With r2SCAN on r2SCAN+rVV10 geometries, we obtain for a surface Ru atom (bonded to O and 9 Ru, and to C and F of the adsorbate; 1.0 Å below the adsorbate-free surface's top heavy atom) beside reacted CF2 (split into CF (on Ru) and F (on Ru)) on Ru(0001) with a quarter monolayer of atomic oxygen adsorbed at hcp hollows in a (2×2) arrangement (coverage 0.99 per nm²) (remark: other products may be lower) a Bader charge of Ru (ground state) of 0.50 e and a Bader charge of Ru (with the core hole, counting its charge) of 0.15 e.